Compound & Symmetry & System & Functional & Remark & Result \\
\hline
bare monoclinic HfO2(-111) & - & reaction Ti(OiPr)4 → Ti(OiPr)3* + OiPr* (dissociative adsorption), 1.31 nm² cell & RPBE//r2SCAN+rVV10 & not checked against measurements & precursor-state adsorption energy before reaction (negative = bound) -0.23 eV; overall reaction energy, from the separated reactants to the product -0.05 eV; energy of the product at the best site found, relative to the separated reactants -0.02 eV \\
single Mn_Ru defect on a site 2.3 Å under the stepped (10$\bar{1}$5) surface of Ru & - & - & RPBE on rescaled rev-vdW-DF2 geometries & the same calculation in rev-vdW-DF2 missed its lab check on pure metals; its moment differs between functionals, so its structure may too & energy of substituting a free manganese atom for ruthenium, with the removed atom going to solid ruthenium -3.46 eV; segregation energy ΔE$_{seg}$ referenced to a like site 3.9 Å beneath the surface (negative values favour this site) -0.22 eV \\
2H-stacked MoS$_2$ (P63/mmc) in which selenium substitutes for 2.08% of the sulfur atoms (impurity density 7.7×10²⁰ cm⁻³) & - & non-SOC calculation, bulk layered phase, ordered array of charge-neutral dopants, undoped lattice constants from r2SCAN+rVV10 & HSE06 on r2SCAN+rVV10 geometries & not checked against measurements & host-band free-carrier count per dopant 0.00; theoretical host E$_g$ without dopants 1.489 eV; theoretical eigenvalue gap between occupied and empty bands of the doped system on the k-mesh used 1.474 eV \\
initially bare Si(111), with adatoms and rest atoms (2×2), after adsorbing 7.8 HCl per nm² & - & 1.53 nm² cell & r2SCAN+rVV10 & a rebuilt layer, which a real surface needn't reach; from a provisional projection & mean ICOHP per Cl-Si bond, added Cl with 1 Si neighbors -7.21 eV; ICOBI bond index of the Cl–Si bonds, averaged over added Cl with Si coordination number 1 0.89 \\
scission by aqueous HF$_2$⁻ of the Ti–N bond in a TiF$_3$-NHTi(OH)$_3$ cluster modeling the oxidized surface of titanium nitride & - & with 3 extra explicit water molecules and 1 M etchant, route where the new group first attaches to the metal & r2SCAN-D4/SMD//B3LYP-D4 & this method missed its lab check; the change with temperature is unreliable; the metal has fewer neighbors than in many solids, so may react far more easily than its film; the metal may hold too few waters; ωB97M-V's barriers on metals are below measured ones; forms with a further bridge, which can be much lower, were left out & log₁₀(k$_{TST}$/s⁻¹) per bond (80 °C, [etchant] = 1 M) 7.0 \\
the gas-phase abstraction Ru(cymene)(tmm) + CH3 → Ru(cyclo[C(CH(CH2)(CH3))CHCHC(CH3)CHCH])(tmm) + CH4 & - & cymene: p-cymene, tmm: trimethylenemethane & r2SCAN-D4//ωB97X-D3(BJ) & the same calculation in ωB97M-V missed its lab check on activation energies & enthalpic barrier at 298 K from infinitely separated reactants along the doublet reaction path 38.0 kJ mol⁻¹ \\
wurtzite GaN & P63mc & P on N's site next to S on N's site, charge +1 & r2SCAN & - & Bader atomic charge at a single Ga site (distance to defect centre: 1.5 Å) 1.35 e; Ga Bader charge (mean of 2 atoms, 2.7 Å from defect centre) 1.46 e; Ga Bader charge (mean of 2 atoms, 2.8 Å from defect centre) 1.56 e; Bader atomic charge at a single N site (distance to defect centre: 2.9 Å) -1.60 e; N Bader charge (mean of 3 atoms, 3.6 Å from defect centre) -1.60 e; net Bader charge on a single Ga atom 3.7 Å from the defect centre, 3rd highest in value among 3 inequivalent sites there 1.44 e \\
Co(iPr-dad)2 adsorbed on Co/Si-terminated CoSi(100) precovered with 10.2 H per nm² & - & 1.56 nm² cell, iPr-dad: 1,4-diisopropyl-1,4-diazabutadiene & rev-vdW-DF2 & this method missed its lab check on clean surfaces & E$_{ads}$ (negative if bound) -1.31 eV \\
bare Cu(111) & - & O atom (bonded to P, and to Cu of the surface) of intact adsorbed POCl3, coverage 1.14 per nm² & RPBE ΔSCF on r2SCAN+rVV10 geometries & its lab check passed, but had no case like this; at best metastable, as a reacted form is lower & E$_B$(O 1s) (E$_F$ = 0, calibrated to one experimental line) 531.81 eV \\
surface reaction SiCl$_3$CH$_3$_ads → SiCl$_2$CH$_3$_ads + Cl_ads on single-crystal Co(0001) & - & - & optB88-vdW//rev-vdW-DF2 & not checked against measurements & reaction energy at infinite separation of the adsorbed species -1.41 eV \\
an extra Fe atom in organosilicate glass (SiCOH) with one methyl group to each Si & - & Fermi level at mid-gap & r2SCAN+rVV10 on r2SCAN geometries & not checked against measurements; the glass is a bond-switching model; a higher charge may be more stable & energetically favored charge state 1 e \\
4H-SiC & P6$_3$mc, hexagonal & magnesium–aluminum defect pair (Mg$_\text{Si}$–Al$_\text{Si}$), 4H polytype, charge -1, spin 1, on the hexagonal site of Si and the quasi-cubic site of Si, about Cs symmetry, nucleus: Si with 4 C at 1.82 to 1.90 Å, 1.82 Å from the atom with the most spin, mean of 2 alike & DD-PBE0 on HSE06 geometries & the isotropic part lacks core polarization & A$_{iso}$(²⁹Si) 13.1 MHz; axial spin-dipolar term b of the ²⁹Si A-tensor (A∥ = a$_{iso}$ + 2b) 0.25 MHz \\
hydroxylated monoclinic ZrO2(001), with 7.5 bridging OH per nm², after replacing 3.7 OH per nm² by F & - & reaction OH(surface) + HF(g) → F(surface) + H2O(g), 1.07 nm² cell & HSE06//r2SCAN+rVV10 & not checked against measurements & coverage-averaged reaction energy, 0 → this coverage -0.49 eV; average ΔE of reaction over the coverage range from 1.9 per nm² to the present coverage -0.48 eV \\
interstitial Be in amorphous MoN & - & initially placed in the largest voids and relaxed, averaged over sites & RPBE on r2SCAN geometries & the same calculation in r2SCAN missed its lab check; a learned potential made the glass; an estimate, as the glass settled further at some sites; single hops understate the barrier to diffusion & saddle-point solution energy of the lowest-barrier hop vs. bulk Be 0.29 eV \\
amorphous Ga-Zn mixed oxide with a molar Ga-to-Zn ratio of 5:1 & - & O atom (of a hydroxyl; neighbours Ga at 1.90 Å (which has 4 O), Zn at 1.97 Å (4 O); H at 1.032 Å; 1.03 Å from the defect) at interstitial H (charge +1; as a hydroxyl; nearest metals Ga at 2.3 Å, Zn at 2.3 Å, Ga at 2.7 Å, Ga at 3.0 Å and Ga at 3.6 Å), spectrum broadened by 1 eV, photon energies calibrated using the experimental ZnO peak & r2SCAN with half a core hole & such values missed their lab check; a learned potential made the glass & oxygen K-edge photoabsorption onset (defined by σ reaching 0.25 Mb) 533.56 eV; O K-edge XAS centroid (528–548 eV) 540.45 eV; photon energy of the 1st of 4 absorption maxima at the oxygen K edge 535.6 eV; energy position of oxygen K-edge XANES peak 2 of 4 538.2 eV; hν at O K-edge XAS peak 3 of 4 542.4 eV; X-ray absorption peak energy E$_p$ (O K edge, 4th of 4 peaks) 546.2 eV \\
AlN(0001), with three F for every four top Al atoms & - & surface F atom (bonded to Al, and to In of the adsorbate; 0.1 Å below the adsorbate-free surface's top heavy atom; one of 2 alike) beside reacted InMe3 (split into C2H6In (on Al and F) and CH3 (on Al)), coverage 1.00 per nm² & r2SCAN on r2SCAN+rVV10 geometries & the slab has an unscreened polarization field; other products may be lower & ground-state Bader charge of F -0.85 e; Bader charge of F with the core hole (hole charge included) -0.05 e; initial-state F 1s CLS range over like atoms (max − min) 0.06 eV \\
Mg$_3$CdTe$_4$ & P$\bar{4}$3m, cubic & antimony substitutional on cadmium (Sb$_\text{Cd}$), ordered alloy & DD-RSH-CAM & - & nearest-neighbour distance d$_{NN}$ of Sb (neighbour: Te), charge +3 2.77 angstrom; off-center distance of the Sb dopant, charge state +3 0.01 angstrom; nearest-neighbour distance d$_{NN}$ of Sb (neighbour: Te), charge +2 2.87 angstrom; off-center distance of the Sb dopant, charge state +2 0.00 angstrom; nearest-neighbour distance d$_{NN}$ of Sb (neighbour: Te), charge +1 2.96 angstrom; off-center distance of the Sb dopant, charge state +1 0.00 angstrom \\
low-density a-InGaZnO$_4$ (ρ = 5.53 g/cm³) & - & O atom (neighbours In at 2.05 Å (which has 5 O), In at 2.08 Å (5 O), In at 2.13 Å (6 O); 2.53 Å from the defect) at an O vacancy with one H 2.7 Å away (charge -1; as H on metal; the missing O was bonded to 1 Ga and 2 Zn; the metals nearest to the vacant site are Ga at 1.4 Å, Zn at 1.8 Å, Ga at 2.9 Å, Zn at 3.4 Å and Ga at 3.7 Å) & r2SCAN ΔSCF & not checked against measurements; a learned potential made the glass; metals trap two of the electrons, and in HSE06 such forms are almost never as stable as charge +1; without the cell's charged background, about 0.2 eV higher per unit of positive charge & O 1s XPS binding energy shift vs. the mean over O atoms in the defect-free film -0.49 eV \\
one adsorbed Ge atom on an Re(0001) substrate & - & - & r2SCAN+rVV10 & - & distance to the closest Re atom at the transition state for the easiest surface hop 2.48 angstrom; height above the topmost atom of the clean surface at the saddle point of the lowest-barrier hop 1.98 angstrom; atoms-in-molecules (AIM) charge at the saddle point of the minimum-barrier hop 0.00 e; adatom spin moment magnitude (Hirshfeld) at the lowest-barrier hopping saddle point 0.00 Bohr magnetons \\
the reactant complex of the gas-phase protolysis Ti(CH3)Cl3 + (CH3)3CNH2 → Ti((CH3)3CNH)Cl3 + CH4 & - & singlet & ωB97M-V//ωB97X-D3(BJ) & not checked against measurements & H(298 K) − ΣH(free reactants, 298 K) -57.9 kJ mol⁻¹ \\
NbN & Fm$\bar{3}$m, cubic & under uniaxial tension along [221], all other stress components relaxed & PBEsol & the same calculation in r2SCAN missed its lab check; in r2SCAN the structure is unstable, or nearly so, even before it's strained; the functionals may not fail in the same way; earlier instabilities weren't tested & ideal tensile strength σ$_{ideal}$ at the first Cauchy stress maximum 56.6 GPa \\
(101) face of alpha-cristobalite SiO$_2$ carrying 4.9 hydroxyls per square nanometre as single silanols & - & C atom (in C9H17N2O3Ti; bonded to H and 2 C; C-C 1.34 to 1.49 Å) of the adsorbed product of the step O-Ti(C5H5)(NMe2)2* + O3 → O-Ti(NMe2)2(C5H5O3)* (earlier: TiCp(NMe2)3 binds at O-H and loses NMe2 as HNMe2), at a coverage of 0.61/nm² & PBEsol ΔSCF on r2SCAN+rVV10 geometries & its lab check passed, but had no case like this; the product may have lower forms & C 1s binding energy (referenced to the vacuum level of the adsorbate-free surface, calibrated to one measured line) 289.70 eV \\
Si–F bond-breaking reaction of Si(OH)$_3$-F with water in the aqueous phase & - & microsolvated by 4 additional waters, in pure water, associative channel & ωB97M-V/SMD//B3LYP-D4 & this method missed its lab check & gas-phase electronic contribution to the activation free energy at 25 °C 5.2 kJ mol⁻¹; continuum solvation contribution to the Gibbs energy of activation at 25 °C -0.9 kJ mol⁻¹; contribution of the zero-point energy change to the free energy of activation at 25 °C 13.7 kJ mol⁻¹; thermal enthalpy contribution to the Gibbs free energy of activation at 25 °C -7.1 kJ mol⁻¹; contribution of the entropy of activation to ΔG‡ at 25 °C (−TΔS‡) 62.7 kJ mol⁻¹ \\
SiH3SiH2SiH2 adsorbed on Si-terminated CoSi2(111) precovered with 2.7 Me-amd per nm² & - & 1.49 nm² cell, Me-amd: N,N'-dimethylacetamidinate & optB88-vdW//rev-vdW-DF2 & the same calculation in rev-vdW-DF2 missed its lab check on clean surfaces; a pose with a barely broken bond is lower; an adsorbed state may be short-lived; the layer has a lower arrangement that the search missed; the clean surface was searched harder than the layer; the clean surface's cell may differ in width & ΔE$_{ads}$ relative to the clean surface (positive = weaker adsorption) -0.03 eV \\
MgZn$_7$Se$_8$ & F$\bar{4}$3m, cubic & iridium substitutional on zinc (Ir$_\text{Zn}$), alloy with ordered site occupancy, 4b crystallographic site with 4 adjacent selenium atoms, 2.47 Å away on average & HSE06 & - & ZPL position for electron capture by a center of charge +1 1.81 eV; lattice relaxation energy for electron capture by the +1 charge state 0.31 eV; mean energy of the phonons coupled to electron capture by a center of charge +1 24 meV; Huang–Rhys factor S (lower bound, electron capture, q = +1) 12.6; classical CC-diagram barrier to nonradiative electron trapping by a defect of charge +1 1.82 eV; vertical emission energy for radiative electron capture by the +1 state 1.50 eV \\
the reaction Si2H6* → SiH3SiH2* + H* on Si-terminated NbSi2(10-12) precovered with 16.3 F per nm² & - & 1.53 nm² cell & harmonic transition-state theory on r2SCAN+rVV10//rev-vdW-DF2 & the same calculation in rev-vdW-DF2 missed its lab check on clean surfaces' barriers; the layer has a lower arrangement that the search missed; the surface itself rearranges; the layer rearranges into a higher form than its reference, and a lower one may exist; may include a further rebuilding of the surface & log10 of the reactive sticking coefficient at 300 °C, neglecting site blocking by the layer -15.5 \\
AlH2(dmap) adsorbed on Al/Cu-terminated θ-CuAl2(101) & - & dmap: 1-dimethylamino-2-propoxide & optB88-vdW//rev-vdW-DF2 & the same calculation in rev-vdW-DF2 missed its lab check; a bond is so stretched that an adsorbate may be little more than its pieces & E$_{ads}$ (negative if bound) -1.74 eV; energy of formation from Al(s), CH$_4$(g), H$_2$O(g), NH$_3$(g) and H$_2$(g) 1.72 eV \\
OH$_2$_S defect in free-standing single-layer 2H-MoS$_2$ & - & - & dielectric-dependent range-separated hybrid r2SCAN & a charge is only barely stable & preferred charge state when the Fermi level lies at the middle of the band gap 0.00 e; highest thermodynamically stable charge state 2 e; lower end of the range of stable charges -1 e \\
zircon-type HfSiO$_4$ & - & cobalt substitutional on hafnium (Co$_\text{Hf}$), charge -3, spin 1, about C2v symmetry, nucleus: O with 1 Si at 1.60 Å, 1 Hf at 2.10 Å and 1 Co at 2.15 Å, 2.15 Å from the atom with the most spin, mean of 2 alike & r2SCAN on HSE06 geometries & in a test radical the isotropic part was over 25% off the all-electron value & a$_{iso}$(¹⁷O) -16.4 MHz; A$_{dip}$(¹⁷O) (A∥ = A$_{iso}$ + 2A_dip) -1.54 MHz \\
one adsorbed Al atom on an Rh(100) substrate & - & - & PBEsol & the same calculation in r2SCAN+rVV10 missed its lab check on barriers & adatom migration barrier for hopping in the most favourable direction 1.006 eV; surface exchange barrier 1.448 eV \\
[Co(C$_2$H$_4$NO$_2$)(OH)(H$_2$O)$_3$]⁺ cation in water & - & octahedral, singlet, ligand bound by 1 amine N and 1 carboxyl O; ligand, in any protonation state: glycinate & ωB97M-V/SMD//B3LYP-D4 with no outer waters & - & intrinsic atomic orbital partial charge on cobalt 1.42 e; intrinsic atomic orbital charge on the glycinate ligand -0.36 e; mean q$_{IAO}$ per H₂O ligand 0.17 e; hydroxide ligand IAO charge -0.56 e; intrinsic atomic orbital (IAO) charge of the most positive hydrogen 0.445 e \\
amorphous In-Zn mixed oxide with a molar In-to-Zn ratio of 2:1 & - & In atom (bonded to 6 O at 2.11 to 2.27 Å), no defects, quench #4 & LAK on r2SCAN geometries & such values missed their lab check, which had only other elements; a learned potential made the glass & C_Q (e²qQ/h) of ¹¹⁵In 168 MHz \\